r2SCAN+rVV10 predicts that the band of the rock of CH3 bonded to Si (the 3rd highest in wavenumber of 3 such; one mode per cell) at the reacting site after the step Hf-O-H* + SiMe3(NMe2) → Hf-O-SiMe3* + HNMe2 (earlier: HfCl4 binds at O-H and loses Cl as HCl, then H2O replaces the grafted group's Cl with OH, releasing HCl (three times)) on α-cristobalite SiO2(101) with a single-silanol density of 4.9 nm⁻² (1.6 nm² supercell) (remark: such values missed their lab check in r2SCAN+rVV10; the product may have lower forms) has a harmonic wavenumber of 672 cm-1 and a harmonic wavenumber with D in place of H of 506 cm-1.